Calculated properties

Compound & Symmetry & System & Method & Result \\
\hline
TaPd2Zn & P4/mmm & - & PBEsol+DMFT & largest lasting moment of a d shell in the paramagnet 0.000 μB; largest instantaneous moment of a d shell 0.683 μB; mass enhancement of the quasiparticles 1.009 \\
CaRhAlSi2 & I-4m2, #119 & - & PBEsol+DMFT & largest lasting moment of a d shell in the paramagnet 0.043 μB; largest instantaneous moment of a d shell 1.116 μB; mass enhancement of the quasiparticles 1.036 \\
W4V2CN5 & P3m1 & - & PBEsol+DMFT & largest lasting moment of a d shell in the paramagnet 0.394 μB; largest instantaneous moment of a d shell 1.803 μB; mass enhancement of the quasiparticles 1.205 \\
K2LaRuO6 & Fm-3m, #225 & - & PBEsol+DMFT & largest lasting moment of a d shell in the paramagnet 0.507 μB; largest instantaneous moment of a d shell 1.761 μB; mass enhancement of the quasiparticles 1.278 \\
Hf3TiCN3 & Amm2, #38 & - & PBEsol+DMFT & largest lasting moment of a d shell in the paramagnet 0.123 μB; largest instantaneous moment of a d shell 1.453 μB; mass enhancement of the quasiparticles 1.107 \\
MnGa & Pm-3m, #221 & - & PBEsol+DMFT & largest lasting moment of a d shell in the paramagnet 2.932 μB; largest instantaneous moment of a d shell 3.230 μB \\
D022 WNi3 & - & - & PBEsol+DMFT & largest lasting moment of a d shell in the paramagnet 0.049 μB; largest instantaneous moment of a d shell 1.051 μB; mass enhancement of the quasiparticles 1.173 \\
La4Pd3O8 & I4/mmm, #139 & -0.8% biaxial strain in the (001) plane & PBEsol+DMFT & largest lasting moment of a d shell in the paramagnet 0.218 μB; largest instantaneous moment of a d shell 0.948 μB; mass enhancement of the quasiparticles 1.766 \\
FeAlO4 & P2_1/c, #14 & on the lattice of RuAlO4 & PBEsol+DMFT & largest lasting moment of a d shell in the paramagnet 2.919 μB; largest instantaneous moment of a d shell 3.176 μB \\
CoRhAs2 & Pmn2_1, #31 & - & PBEsol+DMFT & largest lasting moment of a d shell in the paramagnet 0.219 μB; largest instantaneous moment of a d shell 1.405 μB; mass enhancement of the quasiparticles 1.308 \\
ScVN2 & R-3m, #166 & - & PBEsol+DMFT & largest lasting moment of a d shell in the paramagnet 0.501 μB; largest instantaneous moment of a d shell 1.793 μB; mass enhancement of the quasiparticles 1.606 \\
rutile-type ruthenium dioxide & - & +3.38% shear strain between [100] and [001] & PBEsol+DMFT & largest lasting moment of a d shell in the paramagnet 0.688 μB; largest instantaneous moment of a d shell 1.672 μB; mass enhancement of the quasiparticles 1.718 \\
Rh2Cu3 & I4/mmm, #139 & - & PBEsol+DMFT & largest lasting moment of a d shell in the paramagnet 0.273 μB; largest instantaneous moment of a d shell 1.230 μB; mass enhancement of the quasiparticles 1.302 \\
FePdRhGe & F-43m, #216 & - & PBEsol+DMFT & largest lasting moment of a d shell in the paramagnet 2.713 μB; largest instantaneous moment of a d shell 2.851 μB \\
YPd2As2 & P-3m1 & - & PBEsol+DMFT & largest lasting moment of a d shell in the paramagnet 0.037 μB; largest instantaneous moment of a d shell 0.802 μB; mass enhancement of the quasiparticles 1.029 \\
L12 MnPt3 & - & +0.8% biaxial strain in the (110) plane & PBEsol+DMFT & largest lasting moment of a d shell in the paramagnet 3.978 μB; largest instantaneous moment of a d shell 4.082 μB \\